Calculated properties

We ran PBEsol on LiScAuAl (space group F-43m) and found that its direction-averaged hole mass mh (harmonic mean) is 0.423 mₑ, its isotropic shear modulus μ (Hill approximation) is 62.84 GPa, its Young's modulus E in the Hill approximation is 155.7 GPa, its second-order elastic constant C11 is 147.7 GPa and its second-order elastic constant C12 is 75.24 GPa. When CaLaLiS3 (space group C2/m) is calculated with PBEsol, the direction-averaged hole mass mh (harmonic mean) is 1.382 mₑ, the isotropic shear modulus μ (Hill approximation) is 26.07 GPa, the Young's modulus E in the Hill approximation is 66.94 GPa, the νH is 0.284 and the longitudinal wave velocity of the polycrystalline aggregate is 4.976 km/s. When Rb2AuCl (space group R-3m) is calculated with SG4, the direction-averaged hole mass mh (harmonic mean) is 2.729 mₑ. We ran r2SCAN on Lu2Hf2O7 (space group C2/m) and found that its direction-averaged hole mass mh (harmonic mean) is 1.752 mₑ. When KLiCdS2 (space group I-4m2) is calculated with LDA, the direction-averaged hole mass mh (harmonic mean) is 0.544 mₑ. We ran BEEF-vdW on FrBe2BO3F2 (space group R32) and found that its direction-averaged hole mass mh (harmonic mean) is 2.618 mₑ, its isotropic shear modulus μ (Hill approximation) is 33.77 GPa, its Young's modulus E in the Hill approximation is 83.86 GPa, its second-order elastic constant C11 is 178.5 GPa and its second-order elastic constant C12 is 48.54 GPa. When Au2CdZn3AlGaS8 (space group P1) is calculated with PBEsol, the direction-averaged hole mass mh (harmonic mean) is 0.486 mₑ, the isotropic shear modulus μ (Hill approximation) is 25.26 GPa, the Young's modulus E in the Hill approximation is 68.07 GPa, the νH is 0.347 and the longitudinal wave velocity of the polycrystalline aggregate is 4.497 km/s. We ran N12 on K2O (space group P42/mnm) (remark: doubtful) and found that its direction-averaged hole mass mh (harmonic mean) is 4.152 mₑ. We ran r2SCAN on YGa2AlAs4 (space group I-42m) (remark: doubtful) and found that its direction-averaged hole mass mh (harmonic mean) is 1.807 mₑ. When Ba4CaTe5 (space group I4/mmm) is calculated with BLYP, the direction-averaged hole mass mh (harmonic mean) is 0.421 mₑ. We ran r2SCAN on Tl2PbCl6 (space group P-3m1) (remark: doubtful) and found that its direction-averaged hole mass mh (harmonic mean) is 1.776 mₑ. When Na2YAgI6 (space group R3) is calculated with r2SCAN (remark: doubtful), the direction-averaged hole mass mh (harmonic mean) is 0.926 mₑ. When GaAlB2N4 (space group R3m) is calculated with r2SCAN, the direction-averaged hole mass mh (harmonic mean) is 0.637 mₑ. We ran mBEEF on Li3Sr3P2Sb (space group P-62m) and found that its direction-averaged hole mass mh (harmonic mean) is 0.335 mₑ. We ran AM05 on Hf2GeSiO8 (space group C2/m) and found that its direction-averaged hole mass mh (harmonic mean) is 1.718 mₑ. When RbMg4SbBi2 (space group P4/mmm) is calculated with LDA, the direction-averaged hole mass mh (harmonic mean) is 0.367 mₑ, the isotropic shear modulus μ (Hill approximation) is 13.14 GPa, the Young's modulus E in the Hill approximation is 33.77 GPa, the second-order elastic constant C11 is 62.89 GPa and the second-order elastic constant C12 is 10.83 GPa.